First-principles data

## LaAg5Se4 (C2/m), -0.8% biaxial strain in the (100) plane
DFT (PBEsol) results
calculated band gap: 0.00 eV

## iron vanadate (Cmmm)
BLYP results
calculated band gap: 0.00 eV
experimental value: FeVO4 (phase I, P-1): band gap = 2.1 eV

## vanadium ditelluride (R3m), under 0.5 GPa
DFT-LDA results
calculated band gap: 0.00 eV

## CoRh (Pnma)
DFT (r2SCAN) results
calculated band gap: 0.00 eV

## Cs4CuKO2S (P4/mmm)
WC results
calculated band gap: 0.93 eV

## PtNi4 (I4/m), +1.6% biaxial strain in the (001) plane
PBEsol+DMFT results
calculated band gap: 0.00 eV

## GaN4 (C2/m)
DFT-LDA results
calculated band gap: 0.00 eV

## Cu2K2Se4Ti (C222)
B3PW91 results
calculated band gap: 2.71 eV

## TiNb2TaC4 (P2/m), +1.2% shear strain between [100] and [010]
DFT (r2SCAN) results
calculated band gap: 0.00 eV

## Br2FeI2Li (C2), +1.5% (001) biaxial strain
WC results
calculated band gap: 0.95 eV

## ordered Al0.5In0.5N (P3m1)
GW (G0W0 from LDA) results
calculated band gap: 2.01 eV
experimental value: Al0.5In0.5N (alloy, wurtzite, P63mc): optical gap = 2.56 eV (film, sputtered on sapphire, degenerate n-type 10^20-10^21 cm-3, Burstein-Moss shifted)

## LiH3N3C3Se3Cl (R3m), under 8 GPa
HSE06+D3 results
calculated band gap: 1.42 eV

## Se2TeZn (C2/m), constrained to the HgTeSe2 lattice
r2SCAN+D3(BJ) results
calculated band gap: 0.37 eV

## AlGaNp (P6/mmm)
HISS results
calculated band gap: 0.00 eV

## GaPdSc (P6_3/mmc)
DFT (r2SCAN) results
calculated band gap: 0.00 eV

## TaTiIr10 (Pmmm), +1% biaxial strain in the (001) plane
DFT (PBEsol) results
calculated band gap: 0.00 eV

## InAl7As7Bi (Cm)
DFT (r2SCAN) results
calculated band gap: 1.06 eV

## dizirconium carbide (P-3m1)
OFR2 results
calculated band gap: 0.00 eV

## lead selenide (I4/mmm)
SCAN results
calculated band gap: 0.64 eV
experimental value: PbSe (rocksalt, Fm-3m): band gap = 0.26 eV (direct)

## Se4Ti5 (I4/m)
GAM results
calculated band gap: 0.00 eV

## Au6CoLiMn (Cm)
DFT (PBEsol) results
calculated band gap: 0.00 eV

## Ti2CuAl (Pmmm), +1.5% biaxial strain in the (001) plane
DFT (r2SCAN) results
calculated band gap: 0.00 eV

## C6Mo2Si3Ti (P3m1)
SCAN+rVV10 results
calculated band gap: 0.00 eV

## F6MgV (I4/mmm)
PBEsol+DMFT results
calculated band gap: 0.58 eV

## CaMg2S3 (Immm)
DD-r2SCANH results
calculated band gap: 4.85 eV

## In5MgO8 (F-43m)
DFT (r2SCAN) results
calculated band gap: 0.00 eV

## AlAsIn3N3 (Pm), (100) in-plane biaxial strain of +2.4%, no out-of-plane cell relaxation
DFT (r2SCAN) results
calculated band gap: 0.00 eV

## CSiSn3 (Ima2)
MS0 results
calculated band gap: 0.00 eV

## As5B6Sb (Cm), +1% (001) biaxial strain
hybrid DFT (HSE06) results
calculated band gap: 1.48 eV

## Br2CoH4O2 (C2/m)
HLE16 results
remark: doubtful: the cells may differ in a second way, such as a distortion that only some of them made, so their differences needn't come from the stated change
calculated band gap: 0.78 eV

## ordered Si0.5Sn0.5 (Pnnm)
rMGGAC results
calculated band gap: 1.00 eV

## Cs2NiO6Te (P-3m1)
DFT (r2SCAN) results
calculated band gap: 1.62 eV